BLYP run on AlB2-type tungsten diboride finished: elastic Debye temperature = 516.0 K
GGA-PBE run on PdIrAl₄ (space group P4/mmm) finished: calculated band gap = 0.00 eV
GGA-PBEsol run on BaMoS₃ (space group P6₃/mmc) finished: volume = 22.0 Å³ per atom
PET-OMat-S (machine-learned potential) run on Pd₃Ni₄Ge₄Si (space group I4mm) finished: lowest optical phonon at the zone centre (negative if imaginary) = 59.10 cm⁻¹
MACE-MPA-0+D3(BJ) (machine-learned potential) run on Cu₂InScO₄ (space group P312) finished: formation energy = -1.87 eV per atom
revPBE run on Cs₂Mg₃N₂S (space group P6/mmm) finished: hole mass (harmonic mean over directions) = 0.438 m_e
MACE-MPA-0 (machine-learned potential) run on ordered Mg₀.₂Zn₀.₈O (space group I4̄m2) finished: lowest optical phonon at the zone centre (negative if imaginary) = 88.69 cm⁻¹
PBEsol+SOC run on ordered Sn₀.₅Ge₀.₅Te (space group P4/mmm) (remark: doubtful: it includes the strain energy of another functional's geometry) finished: formation energy = -0.14 eV per atom